[rev-vdW-DF2] clean Rh(111), ordered monolayer of the alkyne C10H18 (R-C≡CH → RCC* + ½ H2, R = octyl), 4.6 molecules per nm², 2 per cell (remark: this kind of calculation missed its lab check; such tilts were far too large): mean polar angle of the tail axes w.r.t. the surface normal = 36.5 degrees
[r2SCAN+rVV10] Pt4 adsorbed on single-layer 1T-PtSe2, lowest flat-lying form: shortest Pt-Pt distance in the cluster = 2.63 Å, nearest-neighbour distance to surface Se = 2.42 Å, cluster charge by Bader (QTAIM) partitioning = -0.31 e, net Hirshfeld spin moment of the cluster = 0.0 μ_B, cluster–support adhesion energy, E_adh (gas-phase cluster fixed in the adsorbed geometry as reference, positive for binding) = 5.67 eV
[r²SCAN] S at the coincidence interface of Mo(110) with N-terminated wurtzite AlN(000-1), one solute atom per 0.84 nm², matched at 6:5 surface cells, rotated by 19.5°, AlN strained by 1.4% and -0.6% (remark: this method missed its lab check; an idealized interface, with no sites tried inside the AlN): change in Griffith work of interfacial separation per solute atom (Rice-Wang, negative if embrittling), solute on the molybdenum fracture surface = -2.16 eV, solute-induced change in work of separation, with the solute on the Mo side after fracture = -0.41 J/m^2
[PBEsol ΔSCF on r2SCAN+rVV10 geometries] Ge(100)-(2×1), with one OH and one H on each dimer, and every OH on the same side of the row, surface Ge atom (bonded to 3 Ge, and to Cl of the adsorbate; 1.7 Å below the adsorbate-free surface's top heavy atom) beside reacted ZrCl4 (split into Cl3HOZr (with OH from the slab, on O) and Cl (on Ge)), coverage 0.78 per nm² (remark: its lab check passed, but had no case like this; a 3p hole stands in for the 3d one; other products may be lower): binding energy E_b of the germanium 3d5/2 level with respect to the vacuum level of the surface without adsorbates (calibrated to one measured line) = 34.44 eV, ΔBE(Ge 3d5/2) vs. the substrate peak = 0.57 eV
[optB88-vdW//rev-vdW-DF2] boron-assisted abstraction MoO2Br2* + B* → MoO2Br* + BBr* on Mo(110) precovered with 23.2 B per nm², 1.12 nm² cell (remark: the same calculation in rev-vdW-DF2 missed its lab check on clean surfaces' barriers; a ligand has nearly left the adsorbed molecule): activation barrier with respect to the separately adsorbed reactants = 0.79 eV
[optB88-vdW//rev-vdW-DF2] reaction Al(CH3)3* → Al(CH3)2* + CH3* on Al-terminated θ-CuAl2(001) precovered with 2.2 Me-amd per nm², 1.83 nm² cell, Me-amd: N,N'-dimethylacetamidinate (remark: the same calculation in rev-vdW-DF2 missed its lab check on clean surfaces' barriers; the layer has a lower arrangement that the search missed; the clean surface's cell may differ in width): difference in gas-referenced transition-state energy between the covered and clean surfaces (covered − clean) = -0.07 eV
[ωB97M-V//ωB97X-D3(BJ)] gas-phase abstraction from AlH(CH3)2 by CF3 to form AlH(CH2)(CH3) and CHF3: enthalpy of reaction at 298 K = -34.7 kJ/mol, ΔG of reaction at 100 °C and 1 bar = -32.0 kJ/mol, ΔG of reaction at 200 °C and 1 bar = -31.7 kJ/mol, ΔG of reaction at 300 °C and 1 bar = -31.5 kJ/mol, ΔG of reaction at 400 °C and 1 bar = -31.4 kJ/mol
[r2SCAN-D4//ωB97X-D3(BJ)] the gas-phase protolysis MoHCp2(OH) + H2O → MoCp2(OH)2 + H2 (remark: the same calculation in ωB97M-V missed its lab check on activation energies): enthalpy barrier at 298 K with respect to the free reactants on the singlet potential energy surface = 163.2 kJ/mol
[binary-encounter-Bethe (BEB) theory on G0W0 levels//ωB97X-D3(BJ)] gaseous Os(OH), name: hydroxoosmium (remark: not checked against measurements): electron-impact TICS at 50 eV = 9.28 Å², electron-impact TICS at 70 eV = 9.52 Å², electron-impact TICS at 100 eV = 9.17 Å², electron-impact TICS at 200 eV = 7.29 Å², electron-impact TICS at 500 eV = 4.33 Å², electron-impact TICS at 1000 eV = 2.64 Å²
[r2SCAN+rVV10//rev-vdW-DF2] elementary step CH2CHCC* → CHCHCC* + H* at the Si/Ti-terminated (0001) surface of Ti5Si3 (remark: the same calculation in rev-vdW-DF2 missed its lab check; run without spin, with rev-vdW-DF2's change with spin added; the program warned about an electronic state): activation energy from the adsorbed reactant = 1.11 eV
[HSE06 on r2SCAN geometries] amorphous GaZnO_x (Ga/Zn = 1/2), O atom (bonded to 1 Ga and 2 Zn at 1.79 to 1.97 Å), defect-free, quenched sample 5 (remark: such values missed their lab check; a learned potential made the glass): ¹⁷O quadrupole coupling constant (C_Q) = 5.73 MHz
[rev-vdW-DF2] Al(CH3CH(CH2)CH3)3 adsorbed on Al/Sc-terminated Al3Sc(111) precovered with 6.9 Cl per nm², 2.03 nm² cell (remark: this method missed its lab check on clean surfaces; it binds differently on the clean surface): change in adsorption energy relative to the clean surface (positive = weaker binding) = 0.70 eV